DFT results

adsorbed NH3 on Ru(0001) with preadsorbed F at 11.8 atoms/nm² (1.02 nm² cell) was studied in rev-vdW-DF2 (remark: this method missed its lab check on clean surfaces), where its adsorption energy (negative if bound) equals -2.17 eV and its change in adsorption energy from the clean surface (positive if weaker) equals -0.98 eV.
An O atom (bonded to 2 In and 2 Zn; 2.84 Å from the defect) at an O vacancy (charge +2; the missing O was bonded to 3 In; nearest metals In at 2.5 Å, In at 2.6 Å, In at 3.0 Å, Zn at 3.2 Å and Zn at 3.4 Å) in amorphous In-Ga-Zn oxide (In:Ga:Zn = 3:1:2) was studied in r2SCAN (remark: such values missed their lab check; a learned potential made the glass), where its quadrupole coupling C_Q of ¹⁷O equals -2.90 MHz and its field-gradient asymmetry η equals 0.67.